Calculated properties

r2SCAN run on IrAl (Pm3̄m), freestanding 0.21-nm-thick (110)-oriented thin film, 1 atomic layer (remark: magnetic here, unlike the bulk, perhaps spuriously) finished: largest atomic moment, m_max = 0.71 μ_B, minimum local magnetic moment (negative if antiparallel to the largest) = -0.02 μ_B, summed site magnetic moments Σm_i per 2-atom cell = 0.69 μ_B